We ran DFT (PBE) on a freestanding sheet of Sc₂SeTe₂ and found that its calculated lowest direct bandgap is 1.139 eV.
When a freestanding sheet of BiBr₃ is calculated with optB88-vdW, the calculated lowest direct bandgap is 3.090 eV.